DFT results

r²SCAN+rVV10//rev-vdW-DF2 predicts that the reaction Mo(CH2CHCH2)Cp(CO)2* → Mo(cyclo[CCHCHCHCH])(CH2CHCH2)(CO)2* + H* on Mo(321) precovered with 1.8 CH2CHCH2 per nm² (1.67 nm² cell) (remark: the same calculation in rev-vdW-DF2 missed its lab check on clean surfaces' barriers; the layer rearranges into a higher form than its reference, and a lower one may exist; an adsorbate's ring lies on the surface, and has nearly left its metal; the search may have missed a lower arrangement of the layer) has an E_TS − E_IS, with the adsorbed reactant as initial state of 0.97 eV.